When a Co1 Ti1(100) slab (space group Pnma) (13.0 Å slab) is calculated with r2SCAN+rVV10, the work function is 3.47 eV. We ran hybrid DFT (HSE06) on the (001) surface of YNiIn2 (space group Cmcm) (10.9 Å film) and found that its work function is 4.10 eV.